DFT results

| compound | system | theory | remark | ⁶⁷Zn quadrupolar coupling constant C_Q [MHz] |
|---|---|---|---|---|
| amorphous InGaZnO4 generated with a cooling rate of 3 K/ps | Zn atom (bonded to 5 O; 2.59 Å from the defect) at interstitial H (charge -1; as a hydroxyl; nearest metals Zn at 2.3 Å, Zn at 2.6 Å, Zn at 2.6 Å, In at 2.7 Å and Zn at 2.9 Å) | LAK on r2SCAN geometries | such values missed their lab check; a learned potential made the glass; metals trap two of the electrons, and in HSE06 such forms are almost never as stable as charge +1; includes a lasting rearrangement of the glass | 7.3 |